At the r2SCAN+U+rVV10 level, triclinic Fe2NiKBr8 (P1) shows a shortest Fe–Br bond length of 2.32 Å, a shortest Ni–Br bond length of 2.47 Å and a shortest K–Br bond length of 3.23 Å.

At the DFT (r2SCAN) level, orthorhombic dibarium silicide (Pnma) shows a shortest Ba–Si bond length of 3.32 Å.

According to DFT (r2SCAN), tetragonal Ga2PtRhLa (P4/nmm) has a shortest Rh–Ga bond length of 2.49 Å, a shortest Pt–Ga bond length of 2.51 Å and a shortest La–Rh bond length of 3.27 Å.

According to DFT (r2SCAN), monoclinic K3PbHF8 (C2/c) has a shortest H–F bond length of 1.14 Å, a shortest Pb–F bond length of 2.07 Å and a shortest K–F bond length of 2.60 Å.

At the DFT (r2SCAN) level, hexagonal PdScAs (P6_3mc) shows a shortest Pd–As bond length of 2.56 Å and a shortest Sc–Pd bond length of 2.76 Å.

According to r2SCAN+U, hexagonal Mn3CoO8 (P6_3mc) has a shortest Co–O bond length of 1.87 Å and a shortest Mn–O bond length of 1.88 Å.

At the DFT (r2SCAN) level, tetragonal Ir2MnMg (P4/mmm) shows a shortest Mg–Ir bond length of 2.64 Å and a shortest Mn–Ir bond length of 2.64 Å.

According to r2SCAN+rVV10, tetragonal Li2CsSbS4 (I-42m) has a shortest Sb–S bond length of 2.34 Å, a shortest Li–S bond length of 2.63 Å and a shortest Cs–S bond length of 3.31 Å.